Computed values

We ran r2SCAN meta-GGA on a Zn atom (bonded to 4 O; to 5 O without the defect; 2.58 Å from the defect) at an O vacancy holding one H (charge -1; as H on metal; the missing O was bonded to 1 In, 2 Ga and 1 Zn; nearest metals Ga at 1.6 Å, In at 1.8 Å, Ga at 2.1 Å, Zn at 2.6 Å and Zn at 3.6 Å) in amorphous oxide with a metal composition of In:Ga:Zn = 1:2:1 (remark: such values missed their lab check; a learned potential made the glass; metals trap two of the electrons, and in HSE06 such forms are almost never as stable as charge +1) and found that its C_Q(⁶⁷Zn) is 24.7 MHz and its EFG asymmetry parameter η is 0.30.

When a Zn atom (bonded to 3 O and 1 H; to 3 O without the defect; 1.83 Å from the defect) at interstitial H (charge -1; as H on metal; nearest metals Ga at 1.7 Å, Zn at 1.8 Å, Ga at 3.1 Å, In at 3.4 Å and In at 3.5 Å) in amorphous InGaZnO4 of low density (4.75 g/cm³) is calculated with HSE06 on r2SCAN geometries (remark: such values missed their lab check; a learned potential made the glass; usually not the lowest form at this charge; the sign means little, as η is near 1), the C_Q(⁶⁷Zn) is 50.2 MHz.

When a Zn atom (bonded to 3 O and 1 H; to 4 O without the defect; 1.74 Å from the defect) at an O vacancy holding one H (charge +1; as H on metal; the missing O was bonded to 1 Ga and 2 Zn; nearest metals Ga at 1.8 Å, Zn at 1.9 Å, Zn at 2.3 Å, Zn at 2.6 Å and Ga at 3.3 Å) in amorphous oxide with a metal composition of In:Ga:Zn = 1:3:6 is calculated with LAK on r2SCAN geometries (remark: such values missed their lab check; a learned potential made the glass), the C_Q(⁶⁷Zn) is -27.4 MHz.

We ran r2SCAN with semicore states on a Zn atom (bonded to 4 O at 1.90 to 2.11 Å) in amorphous oxide with a metal composition of In:Ga:Zn = 2:1:1 (pristine, quenched model 7) (remark: such values missed their lab check; a learned potential made the glass) and found that its C_Q(⁶⁷Zn) is 31.8 MHz.

When a Zn atom (bonded to 4 O; 3.51 Å from the defect) at interstitial H (charge -1; as a hydroxyl; nearest metals Ga at 2.3 Å, Zn at 2.4 Å, Zn at 2.5 Å, Zn at 2.5 Å and In at 3.1 Å) in amorphous oxide with a metal composition of In:Ga:Zn = 1:1:2 is calculated with r2SCAN meta-GGA (remark: such values missed their lab check; a learned potential made the glass; it may ionize in a larger cell; metals trap two of the electrons, and in HSE06 such forms are almost never as stable as charge +1), the C_Q(⁶⁷Zn) is 14.6 MHz and the EFG asymmetry parameter η is 0.71.

When a Zn atom (bonded to 4 O at 1.96 to 2.07 Å) in a-InZnO (In:Zn = 1:3) (pristine, quenched model 4) is calculated with LAK on r2SCAN geometries (remark: such values missed their lab check; a learned potential made the glass), the C_Q(⁶⁷Zn) is 34.4 MHz.

We ran r2SCAN meta-GGA on a Zn atom (bonded to 4 O; 3.82 Å from the defect) at an O vacancy holding one H (charge +1; as H on metal; the missing O was bonded to 3 In and 1 Ga; nearest metals Ga at 1.7 Å, In at 2.3 Å, In at 2.6 Å, In at 2.7 Å and In at 3.3 Å) in amorphous oxide with a metal composition of In:Ga:Zn = 3:1:1 (remark: such values missed their lab check; a learned potential made the glass) and found that its C_Q(⁶⁷Zn) is -28.5 MHz and its EFG asymmetry parameter η is 0.56.

When a Zn atom (bonded to 4 O; 2.55 Å from the defect) at an O vacancy holding two H (charge +2; as one H on metal and a hydroxyl; the missing O was bonded to 2 Ga and 1 Zn; nearest metals Ga at 1.4 Å, Zn at 1.9 Å, Ga at 2.3 Å, Zn at 3.6 Å and Zn at 3.6 Å) in amorphous Ga-Zn oxide (Ga:Zn = 1:5) is calculated with LAK on r2SCAN geometries (remark: such values missed their lab check; a learned potential made the glass; includes a lasting rearrangement of the glass), the C_Q(⁶⁷Zn) is 23.4 MHz.

When a Zn atom (bonded to 4 O; 3.96 Å from the defect) at an O vacancy holding one H (charge -1; as H on metal; the missing O was bonded to 2 In, 1 Ga and 1 Zn; nearest metals In at 1.8 Å, In at 1.9 Å, In at 2.7 Å, In at 3.3 Å and Ga at 3.6 Å) in amorphous In-Ga-Zn oxide (In:Ga:Zn = 5:1:3) is calculated with r2SCAN meta-GGA (remark: such values missed their lab check; a learned potential made the glass; it may ionize in a larger cell; metals trap two of the electrons, and in HSE06 such forms are almost never as stable as charge +1), the C_Q(⁶⁷Zn) is 13.1 MHz and the EFG asymmetry parameter η is 0.73.

When a Zn atom (bonded to 4 O; 3.69 Å from the defect) at an O vacancy holding one H (charge +1; as H on metal; the missing O was bonded to 4 In; nearest metals In at 2.1 Å, In at 2.3 Å, In at 2.3 Å, In at 2.5 Å and Ga at 3.5 Å) in amorphous In-Ga-Zn oxide (In:Ga:Zn = 3:1:2) is calculated with r2SCAN meta-GGA (remark: such values missed their lab check; a learned potential made the glass; the sign means little, as η is near 1), the C_Q(⁶⁷Zn) is 16.8 MHz and the EFG asymmetry parameter η is 0.98.

We ran r2SCAN meta-GGA on a Zn atom (bonded to 4 O; 3.59 Å from the defect) at interstitial H (charge +1; as a hydroxyl; nearest metals Zn at 2.5 Å, Zn at 2.5 Å, Zn at 2.6 Å, Zn at 2.7 Å and Ga at 3.2 Å) in amorphous oxide with a metal composition of In:Ga:Zn = 1:1:4 (remark: such values missed their lab check; a learned potential made the glass; the sign means little, as η is near 1) and found that its C_Q(⁶⁷Zn) is 14.0 MHz and its EFG asymmetry parameter η is 0.94.

We ran HSE06 on r2SCAN geometries on a Zn atom (bonded to 5 O; 3.58 Å from the defect) at interstitial H (charge -1; as H on metal; nearest metals Zn at 1.6 Å, Zn at 1.7 Å, Ga at 2.8 Å, Zn at 3.3 Å and Ga at 3.3 Å) in amorphous In-Ga-Zn oxide (In:Ga:Zn = 2:1:2) (remark: such values missed their lab check; a learned potential made the glass; usually not the lowest form at this charge) and found that its C_Q(⁶⁷Zn) is -23.1 MHz.

When a Zn atom (bonded to 4 O at 1.90 to 2.09 Å) in a-GaZnO (Ga:Zn = 1:2) (pristine, quenched model 2) is calculated with r2SCAN with semicore states (remark: such values missed their lab check; a learned potential made the glass), the C_Q(⁶⁷Zn) is 23.1 MHz.

When a Zn atom (bonded to 4 O; to 5 O without the defect; 3.81 Å from the defect) at an O vacancy holding one H (charge +1; as H on metal; the missing O was bonded to 1 In and 3 Zn; nearest metals Zn at 1.7 Å, In at 2.2 Å, Zn at 2.4 Å, Zn at 2.5 Å and In at 3.3 Å) in a-InZnO (In:Zn = 1:1) is calculated with LAK on r2SCAN geometries (remark: such values missed their lab check; a learned potential made the glass), the C_Q(⁶⁷Zn) is 20.2 MHz.

When a Zn atom (bonded to 5 O at 1.95 to 2.29 Å) in amorphous oxide with a metal composition of In:Ga:Zn = 2:3:1 (pristine, quenched model 2) is calculated with HSE06 on r2SCAN geometries (remark: such values missed their lab check; a learned potential made the glass), the C_Q(⁶⁷Zn) is -23.6 MHz.

When a Zn atom (bonded to 4 O; 3.68 Å from the defect) at an O vacancy (charge 0; the missing O was bonded to 1 In and 4 Zn; nearest metals Zn at 1.7 Å, Zn at 1.7 Å, In at 2.3 Å, Zn at 2.3 Å and Zn at 2.4 Å) in a-InZnO (In:Zn = 1:5) is calculated with LAK on r2SCAN geometries (remark: such values missed their lab check; a learned potential made the glass; it may ionize in a larger cell), the C_Q(⁶⁷Zn) is -19.8 MHz.

When a Zn atom (bonded to 4 O; to 5 O without the defect; 3.95 Å from the defect) at an O vacancy (charge +2; the missing O was bonded to 2 In and 1 Ga; nearest metals In at 2.0 Å, In at 2.2 Å, Ga at 2.3 Å, In at 3.6 Å and Zn at 3.8 Å) in amorphous In-Ga-Zn oxide (In:Ga:Zn = 10:1:1) is calculated with HSE06 on r2SCAN geometries (remark: such values missed their lab check; a learned potential made the glass; includes a lasting rearrangement of the glass), the C_Q(⁶⁷Zn) is 30.6 MHz.

We ran r2SCAN meta-GGA on a Zn atom (bonded to 4 O; 2.44 Å from the defect) at interstitial H (charge +1; as a hydroxyl; nearest metals Zn at 2.3 Å, Zn at 2.4 Å, Zn at 2.5 Å, Zn at 2.8 Å and Zn at 3.2 Å) in a-GaZnO (Ga:Zn = 1:1) (remark: such values missed their lab check; a learned potential made the glass) and found that its C_Q(⁶⁷Zn) is 27.2 MHz and its EFG asymmetry parameter η is 0.43.